Calculated properties

With r2SCAN + T-matrix and Boltzmann transport, we obtain for substitutional As on the Ga site (AsGa) in ZnInGaO4 (R3m) (modeled as ordered, uncharged defects at 1E20/cm³) (remark: this method missed its lab check; the real, disordered material conducts heat much less well; rough, as an atom is too loosely held to be harmonic) a mean rate of pure mass-difference scattering of phonons by defects at 1.5 THz of 0.0032 ns⁻¹.

Calculations on substitutional Er on the Ga site (ErGa) in GaSb (uncharged, Er shifted off its lattice site, akin to an interstitial next to a vacancy, 1E20 defects per cm³) with PBEsol (partly with r2SCAN force constants) + T-matrix and Boltzmann transport (remark: the same calculation in r2SCAN missed its lab check; from a small supercell, whose images affect the defect strongly; the host's gap nearly or wholly closes in this functional) yield a mean rate of pure mass-difference scattering of phonons by defects at 0.5 THz of 0.051 ns⁻¹, a mean rate of pure mass-difference scattering of phonons by defects at 1 THz of 2.6 ns⁻¹, a mean rate of pure mass-difference scattering of phonons by defects at 1.5 THz of 26 ns⁻¹, a mean rate of pure mass-difference scattering of phonons by defects at 2 THz of 14 ns⁻¹ and a mean rate of pure mass-difference scattering of phonons by defects at 3 THz of 3.8 ns⁻¹.

With r2SCAN + T-matrix and Boltzmann transport, we obtain for substitutional B on the P site (BP) in InP (charge state 0, 2 unpaired spins, defect concentration 1e20 cm⁻³) (remark: this method missed its lab check; leaves out scattering by the defect's spin or reorientation; rough, as its electronic state depends on the k-points; sensitive to a small gap between the defect's levels) a mean rate of pure mass-difference scattering of phonons by defects at 0.5 THz of 0.0015 ns⁻¹, a mean rate of pure mass-difference scattering of phonons by defects at 1 THz of 0.030 ns⁻¹, a mean rate of pure mass-difference scattering of phonons by defects at 1.5 THz of 0.24 ns⁻¹, a mean rate of pure mass-difference scattering of phonons by defects at 2 THz of 1.3 ns⁻¹ and a mean rate of pure mass-difference scattering of phonons by defects at 3 THz of 1.1 ns⁻¹.

Calculations on substitutional Co on the Sn site (CoSn) in tetragonal rutile SnO2 (charge state q = 0, spin S = 1/2, defect density 1×10²⁰ cm⁻³) with PBEsol (partly with r2SCAN force constants) + T-matrix and Boltzmann transport (remark: the same calculation in r2SCAN missed its lab check; leaves out scattering by the defect's spin or reorientation; sensitive to a small gap between the defect's levels) yield a mean rate of pure mass-difference scattering of phonons by defects at 1.5 THz of 0.23 ns⁻¹, a mean rate of pure mass-difference scattering of phonons by defects at 2 THz of 0.82 ns⁻¹, a mean rate of pure mass-difference scattering of phonons by defects at 3 THz of 6.5 ns⁻¹, a mean rate of pure mass-difference scattering of phonons by defects at 4 THz of 26 ns⁻¹, a mean rate of pure mass-difference scattering of phonons by defects at 6 THz of 28 ns⁻¹ and a mean rate of pure mass-difference scattering of phonons by defects at 8 THz of 51 ns⁻¹.

With HSE06 (partly with r2SCAN force constants) + T-matrix and Boltzmann transport, we obtain for Co on In's site in zinc-blende InAs (F-43m) (charge -1, 3 unpaired electrons, no free-carrier scattering, 1e20 defects/cm³) (remark: the same calculation in r2SCAN missed its lab check on dopants that give free carriers; leaves out scattering by the defect's spin or reorientation) a mean rate of pure mass-difference scattering of phonons by defects at 0.5 THz of 0.013 ns⁻¹, a mean rate of pure mass-difference scattering of phonons by defects at 1 THz of 0.29 ns⁻¹, a mean rate of pure mass-difference scattering of phonons by defects at 1.5 THz of 3.4 ns⁻¹ and a mean rate of pure mass-difference scattering of phonons by defects at 2 THz of 20 ns⁻¹.

With HSE06 (partly with r2SCAN force constants) + T-matrix and Boltzmann transport, we obtain for substitutional Au on the Si site (AuSi) in zincblende GeSi (ordered approximant, net defect charge +1 e, 1×10²⁶ defects/m³, e-ph scattering omitted) (remark: the same calculation in r2SCAN missed its lab check on dopants that give free carriers; rough, as its electronic state depends on the k-points; the real, disordered material conducts heat much less well; rough, as an atom is too loosely held to be harmonic; the force constants are rough) a mean rate of pure mass-difference scattering of phonons by defects at 0.5 THz of 0.055 ns⁻¹, a mean rate of pure mass-difference scattering of phonons by defects at 1 THz of 1.2 ns⁻¹, a mean rate of pure mass-difference scattering of phonons by defects at 1.5 THz of 13 ns⁻¹, a mean rate of pure mass-difference scattering of phonons by defects at 2 THz of 180 ns⁻¹, a mean rate of pure mass-difference scattering of phonons by defects at 3 THz of 55 ns⁻¹ and a mean rate of pure mass-difference scattering of phonons by defects at 4 THz of 38 ns⁻¹.

Calculations on substitutional Hf on the In site (HfIn) in InN (defects of charge +1 at 1 × 10²⁰ cm⁻³, no scattering by free electrons or holes) with PBEsol (partly with r2SCAN force constants) + T-matrix and Boltzmann transport (remark: the same calculation in r2SCAN missed its lab check on dopants that give free carriers; the host's gap nearly or wholly closes in this functional) yield a mean rate of pure mass-difference scattering of phonons by defects at 0.5 THz of 0.0069 ns⁻¹, a mean rate of pure mass-difference scattering of phonons by defects at 1 THz of 0.13 ns⁻¹, a mean rate of pure mass-difference scattering of phonons by defects at 1.5 THz of 0.88 ns⁻¹, a mean rate of pure mass-difference scattering of phonons by defects at 2 THz of 5.2 ns⁻¹, a mean rate of pure mass-difference scattering of phonons by defects at 3 THz of 16 ns⁻¹ and a mean rate of pure mass-difference scattering of phonons by defects at 4 THz of 12 ns⁻¹.

Calculations on substitutional Cd on the C site (CdC) in 4H-SiC (P63mc) (polytype 4H, site C(h), charge state 0, 2 unpaired e⁻, defect conc. 1E20/cm³) with r2SCAN + T-matrix and Boltzmann transport (remark: this method missed its lab check; leaves out scattering by the defect's spin or reorientation) yield a mean rate of pure mass-difference scattering of phonons by defects at 2 THz of 1.2 ns⁻¹, a mean rate of pure mass-difference scattering of phonons by defects at 3 THz of 8.9 ns⁻¹, a mean rate of pure mass-difference scattering of phonons by defects at 4 THz of 61 ns⁻¹, a mean rate of pure mass-difference scattering of phonons by defects at 6 THz of 340 ns⁻¹, a mean rate of pure mass-difference scattering of phonons by defects at 8 THz of 82 ns⁻¹ and a mean rate of pure mass-difference scattering of phonons by defects at 12 THz of 75 ns⁻¹.

With r2SCAN + T-matrix and Boltzmann transport, we obtain for substitutional Co on the Zn site (CoZn) in ZnO (charge state 0, 3 unpaired spins, defect concentration 1e20 cm⁻³) (remark: this method missed its lab check; leaves out scattering by the defect's spin or reorientation; the change in the bonds probably reaches beyond the atoms calculated; the longest shear waves are probably too slow) a mean rate of pure mass-difference scattering of phonons by defects at 0.5 THz of 0.00012 ns⁻¹ and a mean rate of pure mass-difference scattering of phonons by defects at 1 THz of 0.0018 ns⁻¹.